Within PET-OMat-S+D3(BJ) (machine-learned potential), SrBaPBr [R3m, no. 160] is found to have an elastic stiffness c44 of 18.74 GPa, a Poisson's ratio (Voigt–Reuss–Hill average) of 0.257, an aggregate compressional wave velocity V<sub>P</sub> of 3.582 km s⁻¹, a transverse elastic wave velocity in the polycrystal of 2.049 km s⁻¹ and an elastic Debye temperature θ<sub>D</sub> of 209.7 K.

The (11-20) surface of Al<sub>3</sub>InPAs<sub>3</sub> [P3m1, no. 156] (t<sub>film</sub> = 10.1 Å) was studied in LDA, where its calculated minimum direct energy gap equals 1.464 eV.

Within HISS, the (10-10) surface of TlBaSb [P6<sub>3</sub>mc, no. 186] (t<sub>film</sub> = 16.7 Å) is found to have a calculated band gap E<sub>g</sub> of 0.8 eV.

Ni substituting for Cu in chalcopyrite CuInSe2 [I-42d] (10% Ni) was studied in PBEsol+DMFT, where its maximum PM-phase persistent d-shell moment equals 0.921 Bohr magnetons and its largest instantaneous d-shell magnetic moment equals 1.038 Bohr magnetons.

A Pt substitutional on Rh (PtRh) (next to 10 Ir and 2 Rh) in Rh<sub>3</sub>Ir<sub>5</sub> [Cmmm, no. 65] (substituted fraction x = 1/12) was studied in optB88-vdW, where its near-Fermi-level density of states (DOS, window half-width ≈ 0.4 eV) equals 1.133 states/eV per atom.

Within HSE, a Ni substitutional on Pd (NiPd) (4-fold site) in Pd<sub>3</sub>Te<sub>4</sub> [I4<sub>1</sub>/amd, no. 141] (substituted fraction x = 1/12) (remark: doubtful: it includes the strain energy of another functional's geometry) is found to have a substitutional energy of 0.7 eV.

Tl<sub>2</sub>Na<sub>3</sub>Br<sub>5</sub> [C2/m, no. 12] was studied in r²SCAN, where its E<sub>form</sub> equals -1.5 eV/atom.

Within SevenNet-l3i5 (machine-learned potential), Al<sub>2</sub>InP<sub>2</sub>As [I-4m2, no. 119] is found to have an E<sub>form</sub> of -0.5 eV/atom.

Sc2In3 [P4/m] was studied in r2SCAN+D3(BJ), where its mean atomic volume equals 22 Å^3/atom.

CuFe<sub>2</sub>Sc<sub>5</sub> [Fmmm, no. 69] was studied in HSE, where its near-Fermi-level density of states (DOS, window half-width ≈ 0.4 eV) equals 0.771 states/eV per atom.

Within HSEsol, the (11-20) surface of rhombohedral neodymium oxide fluoride (t<sub>film</sub> = 3.9 Å) is found to have a highest spin magnetic moment among all atomic sites of 2.838 Bohr magnetons.

An In substitutional on Mg (InMg) (site 2 of 3) in Cd<sub>3</sub>Mg<sub>3</sub>Se<sub>2</sub>Te<sub>4</sub> [P3m1, no. 156] (substituted fraction x = 1/9) was studied in HSE (remark: doubtful: it includes the strain energy of another functional's geometry), where its substitutional energy equals 2.4 eV.